Simulation summary

Formula & Space group & Case & Functional & Remark & Result \\
\hline
the reactant complex of the gas-phase abstraction ScCp2Cl + SiH3 → ScCp2 + SiH3Cl & - & doublet & r2SCAN-D4//ωB97X-D3(BJ) & not checked against measurements & relative enthalpy at 298 K (vs. separated reactants) -44.1 kJ/mol \\
subsurface interstitial O under the W(110) surface & - & the most weakly bound atom of an adsorbed layer of 5.3 O atoms/nm² (3 per cell), with the others left on the surface, most stable site 2.15 to 4.3 Å deep & rev-vdW-DF2 & not fully relaxed & perpendicular height of oxygen measured from the outermost atoms of the clean surface -3.71 Å; O–W nearest-neighbour distance 1.97 Å; r(O···O) to the closest other O in the layer 5.73 Å; QTAIM charge of O -1.24 e \\
corundum (aluminum oxide) & - & Y_Al-H_i complex, charge 0, spin 1/2, about C1 symmetry, nucleus: Al with 6 O at 1.87 to 1.97 Å and 1 H at 1.91 Å, 1.91 Å from the atom with the most spin & HSE06 & this charge is never the stable one; the sign means little, as η is near 1 & ²⁷Al quadrupolar coupling constant -1.73 MHz; EFG asymmetry (V_xx − V_yy)/V_zz 0.99 \\
the aqueous cleavage of the In-N bond of In(OH)2(H2O)-NHIn(OH)2(H2O) (a cluster model of InN) by F⁻ & - & 3 further explicit waters, etchant at 1 mol/L, a path on which the metal first binds the new group & LC-ωPBE-D3(BJ)/SMD//B3LYP-D4 & this method missed its lab check; includes the metal's uptake of water; the metal may hold too few waters; forms with a further bridge, which can be much lower, were left out & complexation free energy at 25 °C (reactant complex minus separated reactants) -11.4 kJ/mol; Gibbs energy of activation Δ‡G for TS1 measured from the isolated reactants (formation of the In-F bond, 25 °C) 16.6 kJ/mol; ΔG of TS2 vs. separated reactants (In–N cleavage, 25 °C) 42.2 kJ/mol; G(product complex) − G(separated reactants) at 25 °C -31.2 kJ/mol \\
Ni-doped Ti(0001) (one substitutional dopant, site 2.2 Å below the surface) & - & - & rev-vdW-DF2 & this method missed its lab check on pure metals; magnetic, but relaxed without spin & ΔE_subst with ferromagnetic Ni(s) as source and Ti(s) as sink -0.27 eV; E_seg (vs. equivalent site 4.5 Å deep, negative when this site is preferred) 0.00 eV \\
amorphous InGaZnO_x (In/Ga/Zn molar ratio 3/1/2) & - & In atom (bonded to 5 O; 3.73 Å from the defect) at an O vacancy (charge +2; the missing O was bonded to 2 In and 1 Zn; nearest metals Zn at 2.2 Å, In at 2.6 Å, In at 2.6 Å, Zn at 2.9 Å and In at 3.1 Å) & LAK on r2SCAN geometries & such values missed their lab check, which had only other elements; a learned potential made the glass & ¹¹⁵In nuclear quadrupole coupling constant (C_Q) 98 MHz \\
N adatom on clean anatase-TiO2(101), single-adatom limit & - & - & HSE06//r2SCAN+rVV10 & the same calculation in r2SCAN+rVV10 missed its lab check on barriers; it may desorb before it hops & adatom migration barrier for hopping in the second most favorable direction 2.873 eV \\
amorphous Ga-Zn oxide (Ga:Zn = 5:1) & - & O atom (neighbours Zn at 1.89 Å (which has 3 O), Ga at 1.91 Å (5 O), Ga at 1.94 Å (6 O)), defect-free, quenched sample 6 & HSE06 ΔSCF on r2SCAN geometries & not checked against measurements; a learned potential made the glass & O 1s binding energy relative to the average for oxygen in the defect-free film -1.15 eV \\
single Cr atom on freestanding 1H-WS2 monolayer with two adjacent S column vacancies (four S atoms missing) & - & at the saddle point for penetration through the sheet & r2SCAN+rVV10 & - & Hirshfeld magnetic moment of Cr 1.71 Bohr magnetons; total magnetization 2 Bohr magnetons \\
low-density a-InGaZnO4 (ρ = 5.24 g/cm³) & - & metal atom (of those within 4 Å) whose 1s level changes most at interstitial H (charge +1) & LAK ΔSCF on r2SCAN geometries & not checked against measurements; a learned potential made the glass; without the cell's charged background, about 0.2 eV higher per unit of positive charge; some sites include a lasting rearrangement of the glass & average Zn 2p chemical shift at 16 zinc sites from the mean zinc binding energy in the defect-free film 0.33 eV; Zn 2p binding energy minus its mean value in the defect-free film (minimum over 16 Zn sites) -0.15 eV; maximum ΔE_B(Zn 2p) over 16 Zn-occupied sites, referenced to the mean for Zn in the defect-free film 0.96 eV; mean shift in Zn 2p core-electron binding energy (ΔCEBE) across the 12 sites whose first coordination shell is 4 O, measured from the Zn average in the defect-free film 0.25 eV \\
hydroxylated monoclinic HfO2(001), with 7.6 bridging OH per nm², then modified (added HF: 0.9 per nm²) & - & recoil ejection of F from the surface, kick along the outward normal to the F atom, which has 1 F-Hf bond to the surface and lies 0.08 Å below the highest atom, 1.06 nm² cell at 0 K, one trajectory after a recoil of 8.409 eV & r2SCAN molecular dynamics & the fragment may still share charge with the slab where its flight was stopped & elevation of F relative to its starting height at an elapsed time of 50.67 fs 3.55 Å \\
SiO2(101) surface (α-cristobalite) bearing 4.9 OH/nm² as single silanols & - & reaction O-SiH2(NHtBu)* + O3 → O-SiH(NHtBu)(OOOH)* (oxidant's insertion; following O-H* + SiH2(NHtBu)2 → O-SiH2(NHtBu)* + tBuNH2; the grafted Si is bonded to one O of the surface), surface supercell of 1.63 nm² & r2SCAN+rVV10 & - & TS distance between the Si and O atoms that become bonded 3.69 Å; TS distance between the H and O atoms that become bonded 1.52 Å; R(Si-H) in the transition-state geometry, bond broken 1.57 Å; lower bound on ν‡ (imaginary mode, absolute value) 133 1/cm \\
ordered Mg0.125Zn0.875Se & F-43m, cubic & point defect Na_i, alloy with an ordered atomic arrangement & HSE06 + a hydrogenic model with r2SCAN's band mass & a lower state may be missing; the host's gap may be too narrow; this method missed its lab check & (+1/0) defect level above the top of the valence band 2.47 eV; donor ionization energy (+1/0) 0.02 eV \\
H2F3⁻-mediated Si–O bond scission in the SiO2 model cluster Si(OSiH3)(OH)F-OSiH3 in water & - & 3 additional explicit water molecules, 1 M etchant, associative mechanism & r2SCAN-D4/SMD//B3LYP-D4 & this method missed its lab check; the change with temperature is unreliable & base-10 logarithm of the per-bond Eyring rate in s⁻¹ at 80 °C and an etchant concentration of 1 mol L⁻¹ 6.6 \\
amorphous InGaZnO_x (In/Ga/Zn molar ratio 1/2/1) & - & O atom (bonded to 2 In and 2 Zn; 2.87 Å from the defect) at an O vacancy holding two H (charge 0; as two H on metals; the missing O was bonded to 2 Ga and 1 Zn; nearest metals Zn at 1.7 Å, Ga at 1.9 Å, Ga at 2.1 Å, Ga at 3.1 Å and Zn at 3.3 Å) & LAK on r2SCAN geometries & such values missed their lab check; a learned potential made the glass & ¹⁷O quadrupole coupling C_Q (eQV_zz/h) 3.86 MHz \\
gaseous HfF4(NHMe2) & - & name: (dimethylamine)tetrafluorohafnium & G0W0@ωB97X-D3(BJ)//ωB97X-D3(BJ) & not checked against measurements & BE of occupied level 7 (levels counted from the highest, degeneracies grouped) 15.1 eV; BE of occupied level 8 (levels counted from the highest, degeneracies grouped) 15.2 eV; BE of occupied level 9 (levels counted from the highest, degeneracies grouped) 15.6 eV; BE of occupied level 10 (levels counted from the highest, degeneracies grouped) 16.6 eV; BE of occupied level 11 (levels counted from the highest, degeneracies grouped) 17.2 eV; BE of occupied level 12 (levels counted from the highest, degeneracies grouped) 18.3 eV \\
gas-phase dissociative electron attachment e⁻ + Cu(nacnac)(C2H4) → Cu(C2H4)⁻ (as loosely held pieces) + nacnac & - & nacnac: N,N'-dimethyl-2,4-pentanediiminato & ωB97M-V//ωB97X-D3(BJ) & not checked against measurements & thermochemical onset at 0 K 3.60 eV \\
a single Rh adatom at an A step (with a square microfacet) of Pt(111) & - & - & transition-state theory on PBEsol & the same calculation in r2SCAN+rVV10 missed its lab check on barriers; functionals disagree on its spin & Γ_edge per path for hops along the step foot at 25 °C 0.00077 s⁻¹; Γ_edge per path for hops along the step foot at 100 °C 1.2 s⁻¹; Γ_edge per path for hops along the step foot at 250 °C 5000 s⁻¹; Γ_edge per path for hops along the step foot at 400 °C 510000 s⁻¹ \\
hydroxylated β-Ga2O3(010) with 5.8 terminal and 5.8 bridging OH/nm² & - & reaction O-Sn(tBu)(NMe2)2* + H2O → O-Sn(tBu)(NMe2)(OH)* + HNMe2 (co-reactant's ligand exchange; following O-H* + Sn(tBu)(NMe2)3 → O-Sn(tBu)(NMe2)2* + HNMe2; the grafted Sn is bonded to one O and one OH of the surface), surface supercell of 1.37 nm² & transition-state theory on ωB97M-V//r2SCAN+rVV10 & r2SCAN+rVV10 missed its lab check on barriers; a higher saddle may lie on the way; a lower path may exist; the barrier may be largely the molecule's release from another site & log10 of the rate in s⁻¹ per unoccupied site for gas-phase reactant at 1 Torr crossing the barrier at 100 °C -2.5; log10 of the rate in s⁻¹ per unoccupied site for gas-phase reactant at 1 Torr crossing the barrier at 200 °C -1.5; log10 of the rate in s⁻¹ per unoccupied site for gas-phase reactant at 1 Torr crossing the barrier at 300 °C -0.8; log10 of the rate in s⁻¹ per unoccupied site for gas-phase reactant at 1 Torr crossing the barrier at 400 °C -0.3; log10 of the surface reaction rate constant in s⁻¹, starting from the adsorbed state, at 100 °C -0.8; log10 of the surface reaction rate constant in s⁻¹, starting from the adsorbed state, at 200 °C 2.2 \\
ordered Hf0.5Zr0.5O2 & Pc, monoclinic & F_O-Ti_Hf complex, polar orthorhombic phase, Hf and Zr in alternate (001) planes, charge 0, spin 1/2, on the O site with 2 Hf and 1 Zr at a mean 2.11 Å, about C1 symmetry, nucleus: Ti with 6 O at 2.02 to 2.43 Å and 1 F at 2.15 Å, part of the defect and with the most spin & DD-PBE0 on HSE06 geometries & transition-metal guests' couplings missed their lab check; the orbital term is left out, and may be large & axial component of the ⁴⁷Ti hyperfine tensor, (A∥ − a_iso)/2 17.7 MHz \\
Ta5N6 & P63/mcm & interstitial Fe & r²SCAN & - & partial charge on iron from Bader analysis 1.04 e; local magnetic moment on Fe 2.93 Bohr magnetons; defect relaxation volume 5.9 Å³; d_min(Fe-N) 2.04 Å \\
gaseous ZnMe(OSiH3) & - & name: methyl(siloxo)zinc & binary-encounter-Bethe (BEB) theory on G0W0 levels//ωB97X-D3(BJ) & this method missed its lab check & peak value of the total electron ionisation cross-section Q_ion 11.6 Å² \\
bare monoclinic ZrO2(-111) substrate & - & ordered monolayer of the phosphonic acid C6H2F5O3P (R-PO(OH)2 → RPO3H* + H*, R = pentafluorophenyl, H* on a surface anion), grafting density 3.38 molecules/nm², 3 per simulation cell & rev-vdW-DF2 & protons moved, so the layer isn't quite the equation's product & average number of bonds to the surface 2 per molecule; average O(molecule)–Zr(surface) bond distance 2.21 Å \\
an extra Ge atom in amorphous Zr2Al2O7 & - & charge +2, mean over cells' lowest sites & r²SCAN & a learned potential made the glass & atoms-in-molecules (AIM) charge on Ge 1.33 e; total magnetization 0.0 Bohr magnetons \\
HfO2 on (001) silicon & - & Si dangling bond (backed by three Si) with added F (charge 0; 0.1 Å into the amorphous HfO2 from the interface; nearest its centre are F at 0.8 Å, Si at 0.8 Å and Si at 2.7 Å) in a stack & PBEsol on HSE06 geometries & atoms' shifts narrowly missed their lab check; one small model of the interface & initial-state Si 2p binding energy shift due to the defect, for a single atom 0.8 Å from the defect centre 0.89 eV; defect-induced initial-state Si 2p binding-energy shift averaged over 2 atoms 2.7 Å from the defect center -0.04 eV; initial-state Si 2p binding energy shift due to the defect, for a single atom 2.8 Å from the defect centre 0.03 eV; initial-state O 1s binding energy shift due to the defect, for a single atom 3.1 Å from the defect centre -0.10 eV; initial-state O 1s binding energy shift due to the defect, for a single atom 3.2 Å from the defect centre 0.02 eV; initial-state O 1s binding energy shift due to the defect, for a single atom 3.4 Å from the defect centre -0.07 eV \\
bare Cu(111) & - & N atom (bonded to 2 C and As, and to Cu of the surface) of intact adsorbed As(NMe2)3, coverage 1.14 per nm² & PBEsol ΔSCF on r2SCAN+rVV10 geometries & not checked against measurements & core-level N 1s binding-energy shift (relative to N bonded to 2 C and As in gaseous As(NMe2)3, after adding the adsorbate-free surface's work function) 0.20 eV \\
amorphous InGaZnO_x (In/Ga/Zn molar ratio 4/2/3) & - & metal with a share of the trapped electrons at interstitial H (charge -1; with two electrons trapped on metals) & HSE06 ΔSCF on r2SCAN geometries & not checked against measurements; a learned potential made the glass; most sites may ionize in a larger cell; some sites include a lasting rearrangement of the glass; most sites are probably less stable than at charge +1 & dispersion (1 s.d.) of indium 3d core-level shifts among the 30 such sites occupied by indium 0.32 eV \\
atomic Cl adsorbed on Si-terminated MnP-type RhSi(011) (axes b < a < c) precovered with 4.4 PF3 per nm² & - & A = 1.58 nm² & rev-vdW-DF2 & this method missed its lab check on clean surfaces & surface binding energy of the adsorbate, E_b (negative if bound) -3.34 eV; change in E_ads with respect to the pristine surface (positive = less strongly bound) 0.29 eV \\
aqueous [Ba(HO2)(OH)(H2O)5] & - & capped trigonal prismatic, singlet, ligand bound by 1 OH, protonated at coordinated O; ligand, in any protonation state: peroxide & B3LYP-D4/C-PCM with 12 explicit outer waters & a species may have a lower form & mean bond length from Ba to the ligand's OH 2.869 Å; average Ba–O(hydroxide) bond length 2.638 Å; mean Ba–O(aqua) distance 2.844 Å; number of hydrogen bonds donated to outer-sphere water molecules 10; number of solute–outer water hydrogen bonds with the solute as acceptor 7 \\
amorphous Si3N4 substrate covered with NH2 at 4.3 per nm² and NH at 4.3 per nm² & - & etch step (*N)SiF3 + HF(g) + HF(g) → *NH + HF(g) + SiF4(g) (HF breaking the last Si-N back bond, with a second HF as the proton's relay; once the site has reacted with 2 HF), Si center with bond distances of 1.57, 1.58 and 1.59 Å to F and 1.68 Å to N before reaction, 1.68 Å bond cleaved, 1.16 nm² simulation cell & HSE06-D3(BJ)//r2SCAN+rVV10 & not checked against measurements; its edge-sharing tetrahedra may be unusually reactive; one patch of a glass that a learned potential made; one site of one small amorphous model; the by-product is still bonded; the reference surface relaxed to a lower form; the surface is metastable, as it has a lower form & energy of reaction from infinitely separated reactants to surface-bound products prior to desorption -1.07 eV \\
GaP & F-43m & In on Ga's site at the P core of the perfect 60° dislocation, Burgers vector 1/2⟨110⟩, line along ⟨110⟩, glide plane (111), core structure: glide set, with a 5/7 ring and a single period, one defect per 15.4 Å of line & HSE06 on r2SCAN geometries & not checked against measurements & most stable charge state at the dislocation core with the Fermi level at mid-gap 0.00 e; ground-state charge of the defect in bulk material away from the dislocation, E_F at the middle of the band gap 0.00 e \\
polar o-ZrO2 co-doped on the cation sublattice with Sc (6.25%) and Mo (3.12%) & - & 0 GPa, one Zr29Sc2MoO64 quasirandom supercell, lowest of the unconstrained ferroelectric switching paths found, 32 formula units & GGA-PBEsol & not checked against measurements & ΔE_sw (switching barrier) 30.3 meV per formula unit \\